Computed values

gaseous CH2SH⁺, singlet, cation of: sulfanylmethyl radical; ωB97X-D3(BJ); net charge on the CH2 group from Hirshfeld population analysis: 0.42 e; net charge on the SH group from Hirshfeld population analysis: 0.58 e